Simulation summary

| Formula | Space group | System | Theory | Remark | Result |
|---|---|---|---|---|---|
| Co5Ni4 | I4/mmm, No. 139 | - | DFT (r2SCAN) | - | net spin magnetization integrated over the cell 36.03 μ_B; largest local spin magnetic moment μ_spin 1.968 μ_B |
| ε-Al8Fe5 | - | Cr atom occupying a Fe lattice site (CrFe) (13-fold site), 1/10 substitution | DFT (r2SCAN) | doubtful | net spin magnetization integrated over the cell 17.55 μ_B |
| Bi4S7Sn | P-3m1, No. 164 | As atom occupying a S lattice site (AsS) (site 2 of 4), 1/21 substitution | DFT (r2SCAN) | - | net spin magnetization integrated over the cell 1 μ_B; largest local spin magnetic moment μ_spin 0.202 μ_B |
| perovskite CuO3Se | - | Te atom occupying a Se lattice site (TeSe), x_Te = 25% | DFT (r2SCAN) | - | net spin magnetization integrated over the cell 4 μ_B; largest local spin magnetic moment μ_spin 0.655 μ_B |